Q: What does optB88-vdW//r2SCAN+rVV10 give for the reaction [C2H3O2]* + Hf(NO3)4 → NO3* + [C2H3O2]Hf(NO3)3* at a full inhibitor layer of acetic acid (bound by AcOH + OH* → C2H3O2* + H2O; 6.7 per nm²), less one molecule per cell, on amorphous HfO2 with 6.7×10¹⁴ OH/cm² (1.19 nm² supercell) (remark: not checked against measurements; from a constrained structure, not a true saddle; one patch of a glass that a learned potential made)?
A: The saddle-point energy relative to the isolated reactants is 0.04 eV and the activation energy E_a referenced to the adsorbed state is 1.67 eV.

Q: What does r2SCAN+rVV10 give for the reaction Si2Cl6 → Si(SiCl3)Cl2* + Cl* at a full inhibitor layer of aniline (bound by aniline → C6H6N* + ½ H2; 4.5 per nm²), less one molecule per cell, on pristine (100) surface of TiN (1.78 nm² supercell) (remark: not checked against measurements; from a constrained structure, not a true saddle; the top may be a constrained point on the way into the layer)?
A: The saddle-point energy relative to the isolated reactants is 0.19 eV and the transition-state energy difference between the inhibited and uninhibited surfaces (inhibited − uninhibited, each at its best site) is 3.13 eV.